An ordered monolayer of the carboxylic acid C8H8O2 (R-COOH → RCOO* + H*, R = benzyl, H* on a surface anion) on bare m-WO$_{3}$(001) surface (1.84 molecules per nm², 1 per cell) was studied in rev-vdW-DF2 (remark: this kind of calculation missed its lab check; protons moved, so the layer isn't quite the equation's product), where its coating thickness t (highest atom of the surface before coating to highest atom of the monolayer, H ignored) equals 3.4 Å.
An ordered monolayer of the thiol C10H5F17S (R-SH → RS* + ½ H2, R = 1H,1H,2H,2H-perfluorodecyl) on bare tetragonal W2N(001), of the β-Mo2N type (3.64 molecules per nm², 2 per cell) was studied in rev-vdW-DF2 (remark: this kind of calculation missed its lab check), where its coating thickness t (highest atom of the surface before coating to highest atom of the monolayer, H ignored) equals 13.9 Å.
An ordered monolayer of the alkyne C12H5F17 (R-C≡CH → RCC* + ½ H2, R = 1H,1H,2H,2H-perfluorodecyl) on clean RuAl(110) (2.66 molecules per nm², 1 per cell) was studied in rev-vdW-DF2 (remark: this kind of calculation missed its lab check; r2SCAN+rVV10's magnetism here may be an artefact), where its coating thickness t (highest atom of the surface before coating to highest atom of the monolayer, H ignored) equals 11.1 Å.
Within rev-vdW-DF2, an ordered monolayer of the carboxylic acid C9H18O2 (R-COOH → RCOO* + ½ H2, R = octyl) on bare Rh(111) (5.36 molecules per nm², 1 per cell) (remark: this kind of calculation missed its lab check) is found to have a coating thickness t (highest atom of the surface before coating to highest atom of the monolayer, H ignored) of 12.9 Å.